With r²SCAN+rVV10, we obtain for bare InP(110) following iodine adsorption, 5.4 × 10¹⁴ cm⁻² I added (surface area of 1.47 nm² per cell) (remark: a rebuilt layer, which a real surface needn't reach; from a provisional projection) a mean In–P back-bond ICOHP on the unmodified surface (bonds that stay intact, surface In later lifted and bonded to 2 added I) of -5.06 eV and a bond-averaged ICOHP after modification between a lifted surface In bound to 2 added I and the P neighbours to which it is still back-bonded of -3.52 eV.